First-principles data

OsNaCsO4 [I-4, #82]
functional: PBEsol
bulk modulus: 16 GPa

HgZn3S4 [P3m1], +2% biaxial strain in the (0001) plane, other dimensions held
functional: PBEsol
remark: doubtful
mean electronic relative permittivity: 7.104
long-wavelength refractive index (mean over directions): 2.665

Ge2SeTe [Cm], +3% biaxial strain in the (001) plane, other dimensions held
functional: r²SCAN
energy relative to the unstrained cell: 9.642 meV/atom
mean in-plane stress, positive in tension: 1.985 GPa

NiFe2Hf3 [I4/mmm, #139]
functional: PBEsol
density of states within about 0.4 eV of the Fermi level: 0.762 states/eV per atom

HgPb2SSe2 [Cmc21, #36]
functional: HSE06
density: 7.663 g/cm³
mean distance to the nearest neighbour: 2.675 Å
lattice constant a: 17.19 Å
lattice constant b: 6.361 Å
lattice constant c: 6.381 Å
mean distance from the Pb site to its 4 nearest neighbours: 2.978 Å

NiCo2Nb3Si3 [P3m1, #156], under uniaxial strain of -1% in the [0001] direction
functional: SevenNet-l3i5 (machine-learned potential)
volume: 15.2 Å³ per atom

ordered InAs0.25Sb0.75 [Amm2, #38]
functional: WC
remark: doubtful: it includes the strain energy of another functional's geometry
energy relative to the Pmm2 order: 5.686 meV/atom

Co3Si [Fm-3m, #225]
functional: LDA
volume: 10.1 Å³ per atom

Ga2AuRh2MnTi2 [P-4m2, #115]
functional: r²SCAN
density of states within about 0.2 eV of the Fermi level: 0.397 states/eV per atom
shear modulus (Hill average): 65.44 GPa
Young's modulus (Hill average): 176.7 GPa
elastic constant C11: 295.2 GPa
elastic constant C12: 119.1 GPa
elastic constant C13: 178.7 GPa

ScTlTe2O8 [P-3m1]
functional: r²SCAN
formation energy: -1.52 eV per atom

SnCs2Cl4I2 [I4/mmm, #139]
functional: PBEsol+D3(BJ)
calculated band gap: 0.96 eV

Co4NiRu [C2/m, #12]
functional: HSE06
remark: doubtful: it includes the strain energy of another functional's geometry
formation energy: 0.16 eV per atom

LiNbO3-type zinc metagermanate [R3c, #161], under an applied pressure of 4.5 GPa
functional: PBEsol
volume: 9.4 Å³ per atom

Pt4RhV3 [Amm2, #38], under an applied pressure of 4 GPa
functional: PBEsol
calculated band gap: 0.00 eV

BiLaZn2O6 [R-3, #148]
functional: PBEsol
lowest optical phonon at the zone centre (negative if imaginary): 79.71 cm⁻¹

MoNbTi2Si4 [Pmmm, #47]
functional: LDA
formation energy: -0.48 eV per atom